DFT results

| Compound | Space group | System | Theory | Remark | Result |
|---|---|---|---|---|---|
| AgLi₂NaRb₄Te₄ | I-42m | - | HSE06 hybrid DFT | - | calculated direct gap Eg,dir 2.540 eV |
| CoCu₂Ni₄ | C2/m | - | HSE06 hybrid DFT | doubtful: the cell isn't fully relaxed | magnetization M 0.74 μB/atom |
| Ag2SbInTe4 | C2 | on the lattice of Ag2SbGaTe4 | DFT (PBEsol) | doubtful | effective mass of electrons 0.25 m0 |
| Al₄CoNb₂ | Cm | - | PET-OMat-S (machine-learned potential) | - | heat of formation -0.23 eV per atom |
| CuIn₉Ni₅ | P31m | - | HSE12s | - | calculated band gap 0.00 eV |
| Ge₃In₈ | C2/m | - | optB88-vdW | doubtful: the k-mesh, or the interpolation on it, may be too coarse | DOS within ~0.4 eV of EF 0.434 states/eV per atom |
| AgAlCuPt | Pmmm | - | OFR2 | - | DOS within ~0.2 eV of EF 0.374 states/eV per atom; mean Fermi speed 6.992 10⁵ m/s |
| K2InBiI6 | R3 | - | HSE06 hybrid DFT | - | atomic volume 48.2 Å^3/atom |
| Fe₃Pb₂ | R-3m | - | DFT (PBEsol) | - | magnetization M 1.29 μB/atom |
| Cu3Au-type Pd₃Sn | - | -3% biaxial strain in the (111) plane | r2SCAN meta-GGA | - | calculated band gap 0.00 eV |
| CV2 | P-3m1 | +1% biaxial strain in the (11-20) plane | r2SCAN meta-GGA | - | strain perpendicular to the (11-20) plane -0.528 % |
| AgPt₄Y | F-43m | - | HSE06 hybrid DFT | - | DOS within ~0.2 eV of EF 0.504 states/eV per atom |